Computed values

Crystal & Symmetry & Case & Functional & Result \\
\hline
C$_{12}$H$_4$N$_4$S$_3$ & Pna2$_1$ & 4.5 GPa & HSE06+D3(BJ) & calculated band-gap energy 1.62 eV \\
VZnCd2Pb3 & C2/m & on the lattice of VZnCd2Ga3 & DFT (r2SCAN) & magnetization M 0.30 Bohr magnetons per atom \\
C16H8F2N2Se2 & P21/c & - & rVV10 & E$_f$ -0.13 eV/atom \\
Sc$_4$C$_3$ & I$\bar{4}$3d & (110) in-plane biaxial strain of -1.6% & hybrid DFT (HSE06) & crystal density 3.915 g/cm³; average nearest-neighbour interatomic distance 2.233 angstrom; shortest Sc–neighbor distance in the first coordination shell 2.232 angstrom; maximum distance from Sc to its first-shell neighbors 2.256 angstrom; ε$_⊥$ (normal to the (110) plane) 1.124 % \\
Au$_4$Ga$_3$Bi$_3$ & P3m1 & - & HISS & cell volume per atom 23.3 Å3/atom \\
CdGeI4 & C2/m & at 6 GPa & hybrid DFT (HSE06) & calculated E$_g$^dir 2.542 eV \\
MnFe$_5$CoGe & P2/m & (100) in-plane biaxial strain of +2% & DFT (r2SCAN) & a-axis lattice constant 7.007 angstrom; b 4.128 angstrom; c 7.230 angstrom; crystal density 7.881 g/cm³; average nearest-neighbour interatomic distance 2.443 angstrom; shortest Mn–neighbor distance in the first coordination shell 2.437 angstrom \\
Mo$_6$SnGa & P4/mmm & - & DFT (r2SCAN) & cell volume per atom 16.0 Å3/atom \\
Mo$_2$ZnC & R$\bar{3}$m & - & rev-vdW-DF2 & cell volume per atom 13.5 Å3/atom \\
Ti$_4$MnPd$_3$ & P4/mmm & - & BEEF-vdW & cell volume per atom 15.3 Å3/atom \\
V$_2$Al & Cmcm & - & DFT (PBEsol) & N(E) within ~0.2 eV of E$_F$ 0.895 states/eV per atom \\
RbCdCl$_2$Br & P4/mmm & -1% [001] uniaxial strain & CHGNet 0.3.0 (machine-learned potential) & E(ε) − E(0) 0.279 meV atom⁻¹; uniaxial stress (+ tensile, − compressive) -0.301 GPa \\